Computed values

Crystal; System; Functional; Remark; Optical mass for E ∥ a in the rigid-band model of the undoped crystal at matched electron density [mₑ]; m*_opt along b (rigid-band model of the undoped host at the same electron density) [mₑ]; Free-carrier optical mass for light polarised along c (rigid-band host, equal electron concentration) [mₑ]
MgZnO2 (Pmc21) with In on 3.12% of the Zn sites (6.6×10²⁰ cm⁻³); ordered alloy, periodic array of neutral dopants, at the undoped r2SCAN lattice, no spin-orbit coupling; LAK on r2SCAN geometries; the same calculation in HSE06 missed its lab check; 0.432; 0.449; 0.442